At the evGW0@r2SCAN level, Ga4BPAs4 (Imm2) shows a theoretical E_gap of 0.96 eV.